## 3C-SiC (F-43m) with Ge on 3.12% of the C sites (1.5×10²¹ cm⁻³), periodic array of neutral dopants, at the undoped r2SCAN lattice, no spin-orbit coupling
r2SCAN meta-GGA results
remark: not checked against measurements; the valence band edge is ill-defined
calculated mean energy of the Ge p level in the gap (above the valence band edge): 0.080 eV
calculated bottom of the Ge p level in the gap (above the valence band edge): -0.20 eV
calculated top of the Ge p level in the gap (above the valence band edge): 0.39 eV
electron filling of the germanium p level in the bandgap: 100 %
share on Ge of the Ge p level in the gap: 27 %

## heavily doped SiGe (F-43m) with 3.7% substitution of Ge by Al ([Al] = 8.7×10²⁰ cm⁻³), ordered alloy, periodic array of neutral dopants, at the undoped r2SCAN lattice, no spin-orbit coupling
HSE06 on r2SCAN geometries results
remark: not checked against measurements
VBM energy of the doped crystal relative to the pristine VBM, after alignment at the host cores: 0.154 eV
valence-band-edge spectral weight after doping: 95 %
Al contribution to the valence band maximum: 2.9 %
host-core-aligned shift of the conduction band minimum (CBM) with doping: 0.060 eV
spectral weight retained by the conduction band edge: 99 %
Al character at the bottom of the conduction band: 1.1 %

## hydrolytic cleavage of the Si-O bond in aqueous Si(CH3)2(OH)-OSi(OH)3 (a cluster representing a low-k OSG dielectric), 3 further explicit waters, in pure water, associative path
ωB97M-V/SMD//B3LYP-D4 results
remark: this method missed its lab check
electronic energy of the entrance-channel complex relative to the separated-reactant asymptote: -58.4 kJ mol⁻¹
electronic energy ΔE of transition state 1 (2 hydrogen transfers and Si–O bond formation) referenced to the free reactants: 65.0 kJ mol⁻¹
electronic energy of adduct IM1 with respect to the separated reactants: 59.8 kJ mol⁻¹
electronic energy of TS2 (H transfer) relative to the separated reactants: 63.9 kJ mol⁻¹
electronic energy of the addition intermediate Int2 relative to the separated-reactant asymptote: 54.6 kJ mol⁻¹
electronic energy of the third transition state relative to the separated reactants (Si-O breaks and 3 H transfers): 72.6 kJ/mol

## the gas-phase dissociative ionization e⁻ + TeOF4 → TeF4 + O⁺ + 2 e⁻
PBE0-D3(BJ)//ωB97X-D3(BJ) results
remark: not checked against measurements
0 K thermochemical threshold energy: 15.48 eV

## gaseous Ge(CH2tBu)Cl3⁺, doublet, cation of: trichloro(neopentyl)germane
ωB97X-D3(BJ) results
remark: the ion is at best metastable
germanium–carbon distance (centre to ligand): 2.130 angstrom
germanium–chlorine distance (centre to ligand): 2.086 angstrom
smallest C–Ge–Cl bond angle: 100 degrees
largest C–Ge–Cl bond angle: 111 degrees
angle between two Ge–Cl bonds: 113 degrees

## (Li, Ti)-codoped w-GaN with Li on 12.5% and Ti on 25% of cation sites, stress-free, one quasi-random Ga30Ti12Li6N48 cell
DFT (PBEsol) results
remark: not checked against measurements
open-circuit longitudinal sound velocity along the c axis: 6.72 km s⁻¹

## wurtzite InN (P63mc), interstitial F, with the pure elements as reservoirs
HSE06 hybrid DFT results
remark: an unsure finite-size correction; a lower state may be missing; not checked against measurements
formation energy with the Fermi level at midgap: -0.53 eV
ground-state defect charge for EF − EV = Eg/2: -1 e
E_f(q = +1, EF = E_VBM): -0.39 eV
E_f(q = 0, EF = E_VBM): -0.30 eV
E_f(q = -1, EF = E_VBM): -0.19 eV

## the aqueous cleavage of the In-O bond of In(OH)F(H2O)-OIn(OH)2(H2O) (a cluster model of In2O3) by F⁻, 3 further explicit waters, etchant at 1 mol/L, a path on which the metal first binds the new group
r2SCAN-D4/SMD//B3LYP-D4 results
remark: this method missed its lab check; the change with temperature is unreliable; rough, as its top isn't a saddle; the metal has fewer neighbors than in many solids, so may react far more easily than its film; the metal may hold too few waters; ωB97M-V's barriers on metals are below measured ones; forms with a further bridge, which can be much lower, were left out
per-bond log10 TST rate (rate in s⁻¹) for 1 M etchant at T = 80 °C: 7.6

## AlMe2Cl adsorbed on bare InP(110), coverage 0.68 per nm², intact
rev-vdW-DF2//r2SCAN+rVV10 results
remark: the same calculation in r2SCAN+rVV10 missed its lab check; counts from the monomer, though the vapour can be largely dimers
E_ads (negative for stable adsorption): -1.61 eV

## non-crystalline InGaZnO4, In atom (bonded to 5 O; to 6 O without the defect; 2.38 Å from the defect) at an O vacancy holding one H (charge +1; as H on metal; the missing O was bonded to 3 In and 1 Zn; nearest metals Zn at 1.8 Å, In at 2.1 Å, In at 2.4 Å, In at 2.5 Å and Ga at 3.6 Å)
r2SCAN meta-GGA results
remark: such values missed their lab check, which had only other elements; a learned potential made the glass
¹¹⁵In C_Q: 271 MHz
EFG asymmetry parameter η: 0.35

## gaseous AsH2(NHMe), name: (methylamino)arsine
ωB97M-V//ωB97X-D3(BJ) results
cation relaxation energy (E_relaxed − E_neutral geometry): -0.87 eV

## gaseous Y(EtCp)3, name: tris(ethylcyclopentadienyl)yttrium
B2GP-PLYP-D3(BJ)//ωB97X-D3(BJ) results
remark: not checked against measurements
IP_vert: 6.76 eV
adiabatic ionisation energy: 6.73 eV

## electron attachment to an isolated Te(CF3)Cl molecule with dissociation into neutral TeCl and the CF3⁻ anion
ωB97M-V//ωB97X-D3(BJ) results
remark: not checked against measurements
0 K thermochemical threshold energy: 0.26 eV

## gaseous SeH(NHMe), name: hydrido(methylamido)selenium
ωB97M-V without VV10//ωB97X-D3(BJ) results
permanent electric dipole moment: 1.63 D

## initially bare monoclinic HfO2(-111), after adsorbing 1.5 HCl per nm², 1.31 nm² cell
r2SCAN+rVV10 results
number of back bonds broken in the simulation cell: 0.0

## acetylacetone (enol) adsorbed on hydroxylated β-Ga2O3(010), with 5.8 terminal OH and 5.8 bridging OH per nm², coverage 0.73 per nm², intact
HSE06-D3//r2SCAN+rVV10 results
remark: not checked against measurements; at best metastable, as a reacted form is lower in r2SCAN+rVV10
E_ads (negative for stable adsorption): -1.02 eV